{"compound": "methylated amorphous SiO2 (a model of SiOCH), with 2.8 Si-CH3 and 1.4 OH per nm²", "system": "reaction iPrOH → OiPr* + H* (by O-H scission, opening one of the surface's Si-O bonds; iPrOH = isopropanol), 1.45 nm² cell", "method": "r2SCAN+rVV10", "remark": "this method missed its lab check on barriers; one patch of a glass that a learned potential made; the slab may have a lower form", "activation barrier (from the adsorbed state) [eV]": 1.47, "transition-state energy (relative to the separated reactants) [eV]": 0.63}